Calculated properties

Compound  Case  Functional  Remark  Result
dehydrated amorphous SiO2 with strained, exposed Si sites and 1.4 free OH/nm²  surface Si atom (bonded to 3 O, and to O of the adsorbate; 0.9 Å below the adsorbate-free surface's top heavy atom) beside reacted H2O (split into OH (on Si) and H (on O)), at a coverage of 0.69/nm²  PBEsol ΔSCF on r2SCAN+rVV10 geometries  its lab check passed, but had no case like this; one small patch, and a learned potential made the glass; the surface is metastable, as it has a lower form; other products may be lower  Si 2p3/2 binding energy (referenced to the vacuum level of the adsorbate-free surface, calibrated to one measured line) 108.79 eV; EB(Si 2p3/2) − EB(substrate Si 2p3/2) 0.22 eV
Si(111), with one Cl on each top Si atom  surface Si atom (bonded to 3 Si, and to C of the adsorbate; 2.0 Å below the adsorbate-free surface's top heavy atom) beside reacted InMe3 (split into C2H6ClIn (with Cl from the slab, with no bond to the surface) and CH3 (on Si)), coverage 0.87 per nm²  PBEsol ΔSCF on r2SCAN+rVV10 geometries  its lab check passed, but had no case like this; other products may be lower  Si 2p3/2 binding energy (referenced to the vacuum level of the adsorbate-free surface, calibrated to one measured line) 105.13 eV; EB(Si 2p3/2) − EB(substrate Si 2p3/2) 0.00 eV
amorphous Si3N4 with 4.3 NH2 and 4.3 NH per nm²  surface Si atom (bonded to 5 N, and to F of the adsorbate; 3.0 Å below the adsorbate-free surface's top heavy atom) beside reacted NF3 (split into N2 (with N from the slab, with no bond to the surface), 2 × F (on Si) and HF (with H from the slab, with no bond to the surface)), coverage 0.86 per nm²  PBEsol ΔSCF on r2SCAN+rVV10 geometries  its lab check passed, but had no case like this; one small patch, and a learned potential made the glass; the surface is metastable, as it has a lower form; other products may be lower  Si 2p3/2 binding energy (referenced to the vacuum level of the adsorbate-free surface, calibrated to one measured line) 105.54 eV; EB(Si 2p3/2) − EB(substrate Si 2p3/2) 0.43 eV
adsorbate-free (111) surface of CoSi2 with Si/Co/Si as its top three atomic layers  surface Si atom (bonded to 3 Co and 3 Si, and to O of the adsorbate; 0.1 Å below the adsorbate-free surface's top heavy atom) beside intact adsorbed H2O, at a coverage of 0.91/nm²  RPBE ΔSCF on r2SCAN+rVV10 geometries  its lab check passed, but had no case like this  Fermi-referenced Si 2p3/2 XPS binding energy calibrated to a single measured peak 99.63 eV; EB(Si 2p3/2) − EB(substrate Si 2p3/2) 0.13 eV